Task: estimate the r²SCAN+rVV10 result for AgCuSe (space group Cmcm).
Answer: ρ_calc 7.17 g/cm^3, decomposition energy (negative if stable) 61 meV/atom and cohesive energy per atom 3.42 eV per atom
Experimentally, AgCuSe (eucairite (orthorhombic)) has a density of 7.887 g/cm³ (298 K, X-ray diffraction).

Q: What does DFT (r2SCAN) give for elemental mercury (Hg) (space group P6/mmm)?
A: The ρ_calc is 12.31 g/cm^3, the decomposition energy (negative if stable) is -4 meV/atom, the cohesive energy per atom is 0.47 eV per atom and the electronic DOS g(E_F) is 0.152 per eV per atom.
In experiments on Hg (rhombohedral, R-3m), the density is 14.382 g/cm³. In experiments on Hg (solid, R-3m), the cohesive energy is 15.45 kcal/mol (heat of sublimation at 0 K).

Q: What does DFT (r2SCAN) give for MnCuGe (space group F-43m)?
A: The ρ_calc is 6.74 g/cm^3, the cohesive energy per atom is 3.75 eV per atom and the electronic DOS g(E_F) is 0.221 per eV per atom.

Q: What does vdW-DF-cx give for RaSnSe2 (space group Pm) (no spin)?
A: The ρ_calc is 6.54 g/cm^3.

Task: estimate the r²SCAN+rVV10 result for Ca5Se4I2 (space group P-3m1).
Answer: ρ_calc 3.95 g/cm^3, decomposition energy (negative if stable) 43 meV/atom and cohesive energy per atom 4.41 eV per atom

Task: estimate the DFT (r2SCAN) result for Au2Sn2Bi (space group P6_3/mmc).
Answer: ρ_calc 11.02 g/cm^3, decomposition energy (negative if stable) 44 meV/atom, cohesive energy per atom 3.19 eV per atom and electronic DOS g(E_F) 0.41 per eV per atom

Task: estimate the DFT (r2SCAN) result for sodium iron trifluoride (NaFeF3) (space group Cmcm).
Answer: ρ_calc 3.89 g/cm^3, decomposition energy (negative if stable) 29 meV/atom and cohesive energy per atom 4.29 eV per atom

Q: What does r²SCAN+rVV10 give for Cs2AgTaS4 (space group F222)?
A: The ρ_calc is 4.49 g/cm^3, the decomposition energy (negative if stable) is 6 meV/atom and the cohesive energy per atom is 4.42 eV per atom.

Q: What does DFT (r2SCAN) give for HgTa2O6 (space group P-31m)?
A: The ρ_calc is 9.25 g/cm^3, the decomposition energy (negative if stable) is 56 meV/atom and the cohesive energy per atom is 6.17 eV per atom.

Q: What does r²SCAN+rVV10 give for Bi2Hf5S13 (space group C2/m)?
A: The ρ_calc is 5.96 g/cm^3, the decomposition energy (negative if stable) is 106 meV/atom and the cohesive energy per atom is 5.29 eV per atom.

Task: estimate the r²SCAN+rVV10 result for Cs4CdBi2 (space group P42/mnm).
Answer: ρ_calc 4.69 g/cm^3, decomposition energy (negative if stable) 79 meV/atom and cohesive energy per atom 1.79 eV per atom

Q: What does DFT (r2SCAN) give for ZrFe4As2 (space group P42/mnm)?
A: The ρ_calc is 7.81 g/cm^3, the decomposition energy (negative if stable) is 71 meV/atom, the cohesive energy per atom is 4.65 eV per atom and the electronic DOS g(E_F) is 0.57 per eV per atom.

Q: What does r²SCAN+U+rVV10 give for LiMnSi2O6 (space group Cmc2_1)?
A: The ρ_calc is 3.28 g/cm^3 and the decomposition energy (negative if stable) is 48 meV/atom.

Task: estimate the r²SCAN+U result for Mg5Fe6O11 (space group C2).
Answer: ρ_calc 4.84 g/cm^3 and decomposition energy (negative if stable) 20 meV/atom

Task: estimate the DFT (r2SCAN) result for HfTi4MnSb2 (space group I4/mcm).
Answer: ρ_calc 7.52 g/cm^3, decomposition energy (negative if stable) 85 meV/atom, cohesive energy per atom 4.56 eV per atom and electronic DOS g(E_F) 0.90 per eV per atom

Q: What does DFT (r2SCAN) give for VW2MoB6 (space group Amm2)?
A: The ρ_calc is 10.56 g/cm^3, the decomposition energy (negative if stable) is 62 meV/atom, the cohesive energy per atom is 6.79 eV per atom and the electronic DOS g(E_F) is 0.38 per eV per atom.

Task: estimate the DFT (r2SCAN) result for KLaO2 (space group P6_3/mmc) (no spin).
Answer: ρ_calc 4.86 g/cm^3 and cohesive energy per atom 5.35 eV per atom
In the lab, KLaO2 (α-NaFeO2 type, R-3m) shows a density of 4.72 g/cm³ (X-ray density).

Task: estimate the r²SCAN+U+rVV10 result for titanium dichloride (TiCl2) (space group C2/c).
Answer: ρ_calc 2.88 g/cm^3 and decomposition energy (negative if stable) 81 meV/atom
Experimentally, TiCl2 (P-3m1) has a density of 3.13 g/cm³ (298 K).

Q: What does r²SCAN+U give for cobalt(III) phosphate (CoPO4) (space group I-4)?
A: The ρ_calc is 2.78 g/cm^3.

Q: What does DFT (r2SCAN) give for LuNi4Pb (space group F-43m)?
A: The ρ_calc is 11.95 g/cm^3, the decomposition energy (negative if stable) is 51 meV/atom, the cohesive energy per atom is 4.53 eV per atom and the electronic DOS g(E_F) is 0.72 per eV per atom.

Q: What does r²SCAN+rVV10 give for Cs2MgVCl6 (space group P-3m1)?
A: The ρ_calc is 3.39 g/cm^3, the decomposition energy (negative if stable) is 9 meV/atom and the cohesive energy per atom is 3.83 eV per atom.

Q: What does hybrid DFT (HSE06) give for Li15Lu16AuO32 (space group P1)?
A: The ρ_calc is 7.58 g/cm^3 and the decomposition energy (negative if stable) is 29 meV/atom.

Q: What does r²SCAN+U give for Cu2Co7O9 (space group C2/m)?
A: The ρ_calc is 6.45 g/cm^3 and the decomposition energy (negative if stable) is 43 meV/atom.

Q: What does r²SCAN+rVV10 give for Ga2CrAsTe3 (space group P3m1)?
A: The ρ_calc is 5.75 g/cm^3, the decomposition energy (negative if stable) is 9 meV/atom and the cohesive energy per atom is 3.33 eV per atom.